First-principles data

orthorhombic N4 Sn1 Zr2 [Imma] by PET-MAD-S 1.6 (machine-learned potential) -> ΔH_f -1.14 eV/atom
Au3InSb [P2/m] by DFT-PBEsol -> mass per unit volume 12.74 g cm⁻³, average distance from each atom to its closest neighbor 2.773 Å, lattice constant a 5.882 Å, b 4.800 Å, cell parameter along the c axis 7.644 Å, β angle of the conventional unit cell 92.15 degrees
γ-yttrium disilicate [P2_1/c] by r²SCAN+rVV10 -> K_0 145 GPa; vs experimental value: bulk modulus 112 GPa (γ, ceramic)
NiSi2 [Fm-3m], -2.25% uniaxial strain along [110] by MACE-MPA-0 (machine-learned potential) -> lowest zone-centre optic mode frequency (negative when imaginary) 259.0 cm⁻¹
orthorhombic ordered W0.75Mo0.25O3 [Pmm2], +2.4% uniaxial strain along [010] by DFT-PBE -> calculated minimum vertical band gap 0.339 eV
fcc Ca [Fm-3m], -3% uniaxial strain along [001], other dimensions held by DFT-PBE -> density of states within about 0.2 eV of the Fermi energy 1.287 states/eV per atom, strain energy per atom 2.776 meV per atom, uniaxial normal stress (compression negative) -0.645 GPa
orthorhombic ordered Si0.5Sn0.5 [Pmma], -3.6% biaxial strain in the (100) plane, other dimensions held by DFT-PBEsol -> strain energy per atom 36.85 meV per atom, mean in-plane stress (negative in compression) -6.325 GPa
monoclinic Al3 Ga1 In2 N6 [Cm] by DFT-PBEsol (remark: doubtful) -> harmonic mean of the directional hole effective masses 0.602 m_e
orthorhombic Ge2 Ni1 Si1 Sr2 [Fddd] by DFT-PBE -> maximum spin magnetic moment on a single atom 0.000 Bohr magnetons
Bi2Se [P-3m1], +1% biaxial strain in the (0001) plane by r²SCAN+D3(BJ) -> lattice constant a 4.242 Å, cell parameter along the c axis 24.00 Å, mass per unit volume 8.826 g cm⁻³, average distance from each atom to its closest neighbor 3.006 Å, minimum distance from Bi to its nearest neighbors 2.943 Å, largest Bi–ligand distance in the first coordination shell 3.432 Å
cubic Ca3 Pb1 [Pm-3m], +2% biaxial strain in the (110) plane, other dimensions held by WC (remark: doubtful: the average over energy may be far from the value at the Fermi level itself, and can even change the other way) -> density of states within about 0.2 eV of the Fermi energy 0.792 states/eV per atom, mean magnitude of the group velocity on the Fermi surface 1.672 10⁵ m/s
InGaBSb3 [Cm] by DFT-PBE -> ΔH_f 0.21 eV/atom